When rhombohedral ordered Ge0.75Si0.25 (R3m) ((11-20) biaxial strain, ε = +1.2%) is calculated with SevenNet-0 (machine-learned potential) (remark: without LO-TO splitting), the highest Γ-point phonon frequency is 315 cm⁻¹.

We ran MACE-MPA-0 (machine-learned potential) on trigonal GaBAsSb (P3m1) (remark: doubtful: the cell is unstable against strain in DFT) and found that its shear modulus (VRH average) is 14.38 GPa, its Young's modulus (Voigt–Reuss–Hill average) is 39.89 GPa, its C11 is 106.2 GPa, its C12 is 55.47 GPa, its C13 is 36.88 GPa and its C33 is 73.66 GPa.

When brannerite-type ZnV2O6 ((001) biaxial strain, ε = -1.6%) is calculated with r2SCAN, the largest Zn–ligand distance in the first coordination shell is 2.185 Å and the out-of-plane strain ε_⊥ for the (001) orientation is 2.858 %.

When RuIr (Pm-3m) is calculated with PBE, the average volume per atom is 14.7 Å³/atom.